Al2 N1 P1 [Pmc21] was studied in LDA (remark: doubtful: it includes the strain energy of another functional's geometry), where its heat of formation equals -1.0 eV per atom.
Within mBEEF, the v_Ti⁰ defect in Al1 Ni1 Pd1 Ti1 [F-43m] (32-atom supercell, referenced to the pure elements) is found to have a formation energy of 1.7 eV.